Formula	Case	Functional	Remark	¹¹⁵In nuclear quadrupole coupling constant (C_Q) [MHz]	Quadrupolar asymmetry
amorphous InGaZnO₄	In atom (bonded to 5 O; 3.83 Å from the defect) at interstitial H (charge +1; as a hydroxyl; nearest metals Ga at 2.5 Å, Ga at 2.6 Å, In at 2.6 Å, Ga at 2.9 Å and Zn at 3.1 Å)	r²SCAN	such values missed their lab check, which had only other elements; a learned potential made the glass	209	0.89